Task: estimate the HSE06 result for an O vacancy (charge +1; the missing O was bonded to 2 Ga and 1 Zn; nearest metals Ga at 1.8 Å, Zn at 2.1 Å, Ga at 2.2 Å, Zn at 2.8 Å and Ga at 3.2 Å) in a-InGaZnO (In:Ga:Zn = 2:3:1) (remark: not checked against measurements; a learned potential made the glass; it may ionize in a larger cell).
Answer: energy measured from the midpoint of the two neighbouring charge states' energies (never thermodynamically stable if positive) 0.68 eV

Q: What does r²SCAN+rVV10 give for the reaction O-[C3H9Si]* + HfCl4 → O-HfCl3* + [C3H9Si]Cl at a full inhibitor layer of (dimethylamino)trimethylsilane (bound by SiMe3(NMe2) + H* → SiC3H9* + C2H7N; 2.8 per nm²), less one molecule per cell, on amorphous SiO₂ with 4.1 OH per 100 Å² of surface (1.45 nm² surface unit cell) (remark: not checked against measurements; one patch of a glass that a learned potential made; the slab has a lower form)?
A: The energy of the transition state with respect to the separated reactants is 0.65 eV, the ΔE‡ (from the adsorbed state) is 1.55 eV, the ΔE_rxn (separated reactants → adsorbed products) is -0.78 eV and the reaction energy including product desorption, relative to the separated reactants is -0.27 eV.

Task: estimate the r2SCAN result for the fcc Ir(111)/NaCl-type TiN(001) (2 atomic layers)/fcc Ir(111) stack (bottom layer first, near-coincidence cell with 16, 11 and 16 surface unit cells, strain no more than 2.4%, twist angles between neighbouring crystals' close-packed directions θ1 = 4°, θ2 = 4°, leads mutually twinned) (remark: this method missed its lab check; an idealized interface).
Answer: adhesion energy between the TiN and the upper Ir 1.82 J m-2

Task: estimate the optB88-vdW//rev-vdW-DF2 result for the bond-breaking step that turns adsorbed CHNH₂ into adsorbed CHNH plus hydrogen adatom on Al/Co-terminated CoAl(110) (remark: not checked against measurements).
Answer: ΔE of reaction with adsorbates at infinite separation -0.99 eV

Task: estimate the r²SCAN ΔSCF on r²SCAN+rVV10 geometries result for a C atom (in CO; bonded to O, and to Ir of the surface; one of 2 alike) of the adsorbed product of the step W(CO)5* → W(CO)4* + CO* (earlier: W(CO)6 dissociates at its bond to CO) on clean Ir(111) (θ = 0.98 nm⁻²) (remark: its lab check passed, but had no case like this; the product may have lower forms).
Answer: Fermi-referenced C 1s XPS binding energy calibrated to a single measured peak 286.14 eV

Q: What does RPBE give for pseudomorphic Pt on Au(110) (remark: the same calculation in r2SCAN+rVV10 missed its lab check on wetting; includes a change of the substrate itself)?
A: The incremental formation energy per atom of layer 1 vs. unstrained bulk metal (negative values indicate wetting) is 0.65 eV, the Δγ for the first monolayer, bulk-metal reference is 0.84 J m-2, the energy released per atom on forming the first monolayer from free gas-phase atoms (positive if exothermic) is 4.18 eV and the energy cost per atom of placing the first monolayer in the second layer, with the substrate's top layer above it is -0.33 eV.

Task: estimate the LAK on r²SCAN geometries result for an O atom (bonded to 2 In and 2 Ga at 1.87 to 2.34 Å) in low-density amorphous InGaZnO₄ (5.53 g/cm³) (melt-quench model no. 2, without defects) (remark: such values missed their lab check; a learned potential made the glass).
Answer: ¹⁷O quadrupolar coupling constant C_Q 2.69 MHz

Task: estimate the RPBE result for diffusion of the Ti vacancy along the Σ5 (310)[001] symmetric tilt grain boundary in rock-salt TiN (remark: not checked against measurements).
Answer: energy change on moving the defect from bulk TiN to the boundary (negative if energetically favourable) -0.28 eV